First-principles data

cubic nickel (space group No. 225), bound vacancy–bromine pair, ferromagnetic, Br next to 12 Ni by RPBE -> shortest Br-Ni interatomic distance 2.59 Å, off-centre distance of bromine from the closest ideal nickel site (vacated) 0.00 Å
rutile germania (space group No. 136), substitutional N on the O site next to substitutional N on the O site, charge 0, spin 1, about C2h symmetry, nucleus: Ge with 5 O at 1.86 to 1.92 Å and 1 N at 1.91 Å, 1.91 Å from the atom with the most spin, mean of 4 alike by r2SCAN on HSE06 geometries -> nuclear quadrupole coupling constant C_Q of ⁷³Ge 32.2 MHz, net spin within the atom's Voronoi cell -0.008 electrons
a 2-atom Ni cluster on hydroxylated monoclinic HfO2(-111), with 2.3 terminal OH and 2.3 bridging OH per nm², unreacted with the surface by HSE06+D3(BJ)//r2SCAN+rVV10 (remark: the same calculation in r2SCAN+rVV10 missed its lab check; the program warned about an electronic state; the heaped form may be barely stable, or a saddle) -> energy of the heaped or upright form relative to the flat-lying form 1.30 eV
otherwise hydrogen-terminated Si(001) 2x1 surface with rebonded SB-type steps, reaction CH3* + H* → CH4(g) (recombinative desorption) at two neighbouring rebonded atoms at a step's foot (Si-CH3 and Ge-H), 4.73 nm² cell by transition-state theory on HSE06-D3(BJ)//r2SCAN+rVV10 with a ωB97M-V cluster correction (remark: r2SCAN+rVV10 missed its lab check on barriers; a state with two lone dangling bonds may have a lower, spin-polarized form) -> log10(k/s⁻¹) at 400 °C -9.0, log10(k/s⁻¹) at 600 °C -3.9, log10(k/s⁻¹) at 800 °C -0.7, log10(k/s⁻¹) at 1000 °C 1.6
single tungsten adatom on Ta(110) whose surface layer is a quarter Sb by RPBE (remark: the same calculation in r2SCAN+rVV10 missed its lab check on metal adatoms; the adatom is metastable, as it's lower once it enters or rearranges the surface; the adatom is partly embedded, or the surface buckles under it; the added element's arrangement is assumed) -> ΔE_ads from the free atom (negative = exothermic) -5.517 eV
monoclinic gallium(III) oxide, substitutional Zr on the Ga site next to substitutional Zn on the Ga site, charge +1, spin 1/2, on the Ga site with 4 O at a mean 1.84 Å and the Ga site with 6 O at a mean 2.00 Å, about C1 symmetry, nucleus: Ga with 4 O at 1.81 to 1.90 Å, 1.9 Å from the atom with the most spin by PBEsol on HSE06 geometries -> nuclear quadrupole coupling constant (NQCC) of gallium-69 24.2 MHz, net spin within the atom's Voronoi cell -0.003 electrons
gaseous SiPh(OMe)2, name: dimethoxo(phenyl)silicon by binary-encounter-Bethe (BEB) theory on G0W0 levels//ωB97X-D3(BJ) (remark: this method missed its lab check) -> total electron ionization (EI) cross-section maximum 27.0 Å²
diffusion of the interstitial C along the coincidence interface of tetragonal MoSi2(110) with Ta-terminated WC-type TaN(0001), matched at 4:9 surface cells, rotated by 0.1°, TaN strained by 2.8% and 2.5% by r²SCAN (remark: this method missed its lab check; an idealized interface) -> segregation energy relative to the same defect in bulk MoSi2 (negative = favourable) -4.11 eV